DFT results

## O₆Pb₄Ti (Cc)
r2SCAN meta-GGA results
remark: signs depend on the cell's orientation
electro-optic tensor element r33: 5.80 pm/V
electro-optic tensor element r11: -3.70 pm/V
electro-optic tensor element r23: -2.35 pm/V
electro-optic tensor element r13: 1.92 pm/V
electro-optic tensor element r62: 1.73 pm/V
electro-optic tensor element r31: -0.70 pm/V

## Ho2O2Se (P-3m1), electrons
HSE06 hybrid DFT results
Seebeck coefficient (1e+18 cm⁻³ doping, 600 K): -600 uV/K
Seebeck coefficient (1e+19 cm⁻³ doping, 600 K): -402 uV/K
Seebeck coefficient (1e+20 cm⁻³ doping, 600 K): -213 uV/K
Seebeck coefficient (1e+21 cm⁻³ doping, 600 K): -70 uV/K

## CeVO₃ (cerium(III) vanadium(III) oxide) (P2₁/c)
r2SCAN+U results
E_f: -3.25 eV atom⁻¹

## Lu₂(CN₂)₃ (lutetium carbodiimide) (R3̄c), hole carriers
HSE06 with spin–orbit coupling results
(PF/τ)_max (300 K): 29 ×10¹⁰ W/(m K² s)
(PF/τ)_max (600 K): 40 ×10¹⁰ W/(m K² s)
(PF/τ)_max (900 K): 41 ×10¹⁰ W/(m K² s)